Simulation summary

formula & symmetry & case & theory & result \\
\hline
Ti$_{3}$Nb$_{2}$Cr$_{2}$ & C2/m, No. 12 & keeping the Ti$_{3}$Nb$_{2}$Mo$_{2}$ lattice & HSE & near-Fermi-level density of states (DOS, window half-width ≈ 0.2 eV) 0.858 states/eV per atom \\
MoCuAl$_{2}$ & P4/mmm, No. 123 & biaxially strained by -2.4% in the (100) plane & r²SCAN & near-Fermi-level density of states (DOS, window half-width ≈ 0.2 eV) 0.575 states/eV per atom; ⟨v$_{F}$⟩ 3.766 10⁵ m/s; strain energy E$_{s}$ 10.83 meV atom⁻¹; average in-plane stress (tensile positive) -5.814 GPa \\
Ir$_{5}$Zn$_{3}$ & Cmmm, No. 65 & - & MS0 & near-Fermi-level density of states (DOS, window half-width ≈ 0.2 eV) 0.955 states/eV per atom \\
Hf$_{2}$VS$_{5}$Te & P3m1, No. 156 & keeping the Hf$_{2}$TaS$_{5}$Te lattice & LDA & near-Fermi-level density of states (DOS, window half-width ≈ 0.2 eV) 0.375 states/eV per atom; spin polarization near E$_{F}$ 66.47 %; max. atomic spin moment m$_{s}$ 1.153 Bohr magnetons \\
CuAlOSe & P4/nmm, No. 129 & - & OFR2 & near-Fermi-level density of states (DOS, window half-width ≈ 0.2 eV) 0.238 states/eV per atom \\
IrNi$_{3}$Cu$_{4}$ & Cmm2, No. 35 & - & r²SCAN+rVV10 & near-Fermi-level density of states (DOS, window half-width ≈ 0.2 eV) 0.784 states/eV per atom; spin polarization near E$_{F}$ -47.97 %; max. atomic spin moment m$_{s}$ 0.612 Bohr magnetons \\
NbMo$_{2}$Se$_{2}$Te$_{4}$ & P3m1, No. 156 & - & HSE12s & near-Fermi-level density of states (DOS, window half-width ≈ 0.2 eV) 0.413 states/eV per atom \\
Ni2CuSn4 & R-3m & - & r²SCAN & near-Fermi-level density of states (DOS, window half-width ≈ 0.2 eV) 0.323 states/eV per atom \\